{"compound": "monoclinic MnFe₈Pt₂Pd", "space_group": "Pm", "system": "neutral manganese on the iron site (site 2 of 5), 24-atom cell", "method": "PBEsol", "remark": "not the ground state", "mean outward shift of the defect site's first shell of neighbours [Å]": 0.006}
{"compound": "orthorhombic Zr₃AuC", "space_group": "Cmcm", "system": "neutral gold on the zirconium site (14-fold site), 30-atom cell", "method": "r²SCAN", "remark": "doubtful: a label or description may not fit the structure that was computed", "mean outward shift of the defect site's first shell of neighbours [Å]": 0.011}